First-principles data

[PBE+rVV10L] Sn4SiGe3 (P3m1), +1.5% biaxial strain in the (0001) plane: calculated E_g = 0.00 eV
[DFT (r2SCAN)] Bi1 Se4 Ta1 (I4_1/a): calculated E_g = 0.72 eV
[HSE06@PBE] InZnSiN3 (Cc), +2.4% biaxial strain in the (001) plane: calculated E_g = 2.67 eV
[HSE03] KCu3O2 (R-3m), at 2.5 GPa: calculated E_g = 2.80 eV